DFT results

1. rock-salt hafnium(IV) carbide (space group Fm3̄m, No. 225), (001) slab, thickness t = 11.4 Å: GGA-PBEsol electron work function 4.23 eV [expt.: HfC (Fm-3m): work function 3.4 eV]
2. orthorhombic NbW₂Mo₂ (space group Fmmm, No. 69), (010) slab, thickness t = 6.7 Å: GGA-PBE electron work function 4.60 eV
3. trigonal CoAu₃Cu₂Sn₆ (space group P3̄m1, No. 164), (101̄0) slab, thickness t = 3.6 Å: vdW-DF-cx electron work function 4.38 eV
4. rhombohedral trinickel disulphide, (101̄1) slab, thickness t = 12.0 Å: GGA-PBE electron work function 4.60 eV
5. tetragonal ZnSnSb₂ (zinc tin antimonide) (space group I4̄2d, No. 122), (110) slab, thickness t = 6.8 Å: GGA-PBE electron work function 4.62 eV
6. hexagonal MoP (molybdenum monophosphide) (space group P6̄m2, No. 187), (112̄0) slab, thickness t = 9.6 Å: GGA-PBEsol electron work function 4.61 eV
7. monoclinic AlBP₂ (space group C2/m, No. 12), (100) slab, thickness t = 5.9 Å: PBE+D3 electron work function 5.03 eV
8. rhombohedral RuNi (space group R3̄m, No. 166), (101̄0) slab, thickness t = 5.3 Å: PW91 electron work function 4.54 eV
9. tetragonal La₂CuSi (space group P4/mmm, No. 123), (110) slab, thickness t = 10.3 Å: DFT-LDA electron work function 3.33 eV
10. rhombohedral BaAg₂Ga (space group R3̄m, No. 166), (112̄0) slab, thickness t = 6.9 Å: GGA-PBEsol electron work function 3.31 eV
11. tetragonal Ni₂B (dinickel boride) (space group I4/mcm, No. 140), (101) slab, thickness t = 6.4 Å: GGA-PBEsol electron work function 4.98 eV
12. Al2CS (space group R-3m), (11-20) surface, 8.0 Å film: GGA-PBE electron work function 4.78 eV
13. hexagonal PtAu (space group P6̄m2, No. 187), (112̄0) slab, thickness t = 4.2 Å: DFT-LDA electron work function 5.28 eV
14. InSn, (010) thin film, approximately 10 Å thick, {110} in cubic notation: WC electron work function 3.87 eV
15. rhombohedral AuAg (space group R3̄m, No. 166), (112̄0) slab, thickness t = 8.8 Å: PBE+rVV10L electron work function 4.59 eV
16. TaWS₄, Nb at the Ta position (NbTa) in a sheet, 1/6 substitution: GGA-PBE electron work function 5.80 eV